First-principles data

Calculations on the reaction OH* + iPrOH → OiPr* + H2O (iPrOH = isopropanol) on methylated a-SiO₂ slab modeling SiOCH, bearing 2.8 Si-CH₃ groups and 1.4 OH groups per nm² (A = 1.45 nm², P = 10 Pa) with transition-state theory on rev-vdW-DF2//r²SCAN+rVV10 (remark: this method missed its lab check on sticking probabilities; one patch of a glass that a learned potential made; the slab may have a lower form) yield a log10 of the net rate per site in s⁻¹ at 150 °C, ignoring competing reactions of -7.8, a log10 of the net rate per site in s⁻¹ at 250 °C, ignoring competing reactions of -6.5, a log10 of the net rate per site in s⁻¹ at 350 °C, ignoring competing reactions of -5.7 and a log10 of the net rate per site in s⁻¹ at 450 °C, ignoring competing reactions of -5.0. Calculations on the reaction MoO2Br2 → MoO2Br2* (in which the surface's Si-N bond parts) on amorphous Si3N4 with 4.3 NH2 and 4.3 NH per nm² (1.16 nm² cell) with optB88-vdW//r²SCAN+rVV10 (remark: r2SCAN+rVV10 missed its lab check on barriers; its edge-sharing tetrahedra may be unusually reactive; one patch of a glass that a learned potential made; the slab has a lower form) yield an energy barrier with respect to the adsorbed state of 1.24 eV and a saddle-point energy relative to the isolated reactants of -0.28 eV. Calculations on tetragonal YNi₂Ge₂ (space group I4/mmm) (relaxed using the r2SCAN functional) with PBEsol + Boltzmann transport with a constant mean free path (remark: not checked against measurements) yield a Δρ⊥/ρ0 (orbital, averaged over three axes, Bλ = 100 T·nm) of 0.92 %, a Δρ⊥/ρ0 (orbital, averaged over three axes, Bλ = 1000 T·nm) of 21 %, a relative resistivity change from orbital motion in a longitudinal magnetic field, averaged over three axes at Bℓ = 100 T nm of 0.45 % and a relative resistivity change from orbital motion in a longitudinal magnetic field, averaged over three axes at Bℓ = 1000 T nm of 9.5 %. Calculations on P42/nmc-phase HfO₂ whose cation sites are 12.5% Gd and whose O sites are 3.12% vacant, the vacancies compensating the dopant (epitaxially strained to the (001) plane of the polar phase at 0% biaxial strain, in its own lowest-energy orientation, single Hf₂₈Gd₄O₆₂ SQS) with r²SCAN (remark: not checked against measurements; the tetragonal cell is distorted, and is tetragonal only on average) yield a shortest pseudocubic lattice parameter of 5.077 Å, an intermediate pseudocubic lattice constant of 5.138 Å and a longest pseudocubic lattice parameter of 5.274 Å. With scalar-relativistic Hartree-Fock, we obtain for an isolated system of one neutral cesium atom and one neutral lutetium atom (energies in the center-of-mass system, collision at zero impact parameter, lowest state found) (remark: not checked against measurements) a classical turning point at 1000 eV of 0.746 Å and a classical turning point at 3000 eV of 0.550 Å. Calculations on an O atom (bonded to 1 In, 1 Ga and 1 Zn; 2.98 Å from the defect) at an O vacancy holding one H (charge +1; as H on metal; the missing O was bonded to 1 In and 2 Ga; nearest metals Ga at 1.8 Å, In at 2.2 Å, Ga at 2.9 Å, Ga at 3.4 Å and Ga at 3.6 Å) in amorphous 2:3:1 indium-gallium-zinc oxide with r²SCAN (remark: such values missed their lab check; a learned potential made the glass; includes a lasting rearrangement of the glass) yield a ¹⁷O quadrupole coupling C_Q (eQV_zz/h) of 4.24 MHz and a quadrupole asymmetry parameter η of 0.46. Calculations on gaseous SnMeF2⁺ (singlet, cation of: difluoro(methyl)tin) with ωB97X-D3(BJ) yield a zero point energy (ZPE) of 1.105 eV, a minimum harmonic frequency ω_min of 75 cm⁻¹ and a largest harmonic wavenumber of 3214 cm⁻¹. With LAK + Landauer transport, we obtain for the [12̄10] symmetric tilt grain boundary with boundary plane (101̄3) in hcp Os (remark: the same calculation in r2SCAN missed its lab check) an area-normalized resistance of 0.431 fΩ m², a mean electron reflectance of 38.5 % and a ballistic Landauer conductance per unit area of 0.8935 ×10¹⁵ S/m².